DFT (PBE) gives tetragonal Sn2KPCl6 (#123) an E_f of -0.62 eV/atom.
MACE-MPA-0+D3(BJ) (machine-learned potential) predicts that AsSb3STe5 (R3m) has an E_f of -0.13 eV/atom.